Simulation summary

When a (001)-oriented surface of RhNb (P2/m, No. 10) (terminated by RhNb over RhNb) is calculated with DFT (r2SCAN), the shift of the outer Nb atoms toward the vacuum, relative to the slab midplane is -0.10 Å and the shift of the outer Rh atoms toward the vacuum, relative to the slab midplane is -0.06 Å.